r²SCAN predicts that half-Heusler ScPtBi has a mean on-site interatomic force constant (IFC) for Sc of 114 N/m, a mean on-site interatomic force constant (IFC) for Pt of 131 N/m and a mean on-site interatomic force constant (IFC) for Bi of 156 N/m.

r2SCAN+rVV10 predicts that Ca$_{5}$Sb$_{3}$F (#140) has a mean on-site interatomic force constant (IFC) for Ca of 71 N/m, a mean on-site interatomic force constant (IFC) for Sb of 83 N/m and a mean on-site interatomic force constant (IFC) for F of 77 N/m.

r²SCAN predicts that Nb$_{4}$CrSi$_{3}$ (#140) has a mean on-site interatomic force constant (IFC) for Nb of 216 N/m, a mean on-site interatomic force constant (IFC) for Cr of 158 N/m and a mean on-site interatomic force constant (IFC) for Si of 192 N/m.

r²SCAN predicts that La$_{3}$Si$_{2}$O$_{8}$F (#15) has a mean on-site interatomic force constant (IFC) for La of 190 N/m, a mean on-site interatomic force constant (IFC) for Si of 749 N/m, a mean on-site interatomic force constant (IFC) for O of 265 N/m and a mean on-site interatomic force constant (IFC) for F of 49 N/m.

r2SCAN+rVV10 predicts that CdSnSbP (#24) has a mean on-site interatomic force constant (IFC) for Cd of 84 N/m, a mean on-site interatomic force constant (IFC) for Sn of 154 N/m, a mean on-site interatomic force constant (IFC) for Sb of 137 N/m and a mean on-site interatomic force constant (IFC) for P of 136 N/m.

r2SCAN+U gives CaFeTeO$_{6}$ (#163) (remark: Force constants that were fitted to randomly displaced supercells do give a clearly imaginary mode, which these waves may have missed) a mean on-site interatomic force constant (IFC) for Ca of 99 N/m, a mean on-site interatomic force constant (IFC) for Fe of 383 N/m, a mean on-site interatomic force constant (IFC) for Te of 694 N/m and a mean on-site interatomic force constant (IFC) for O of 221 N/m.

r²SCAN predicts that CaYP7O20 (C2/c) has a mean on-site interatomic force constant (IFC) for Ca of 146 N/m, a mean on-site interatomic force constant (IFC) for Y of 255 N/m, a mean on-site interatomic force constant (IFC) for P of 1049 N/m and a mean on-site interatomic force constant (IFC) for O of 403 N/m.

r2SCAN+U predicts that Li$_{2}$CoCl$_{4}$ (#10) has a mean on-site interatomic force constant (IFC) for Li of 24 N/m, a mean on-site interatomic force constant (IFC) for Co of 106 N/m and a mean on-site interatomic force constant (IFC) for Cl of 66 N/m.